Simulation summary

## monoclinic C18H16S2 (P21/c), at 4.5 GPa
HSE06+D3(BJ) results
computed smallest direct gap: 3.274 eV

## LiCrS2 (P-3m1), on the lattice of LiCrSe2
HSE06 hybrid DFT results
computed bandgap energy: 2.4 eV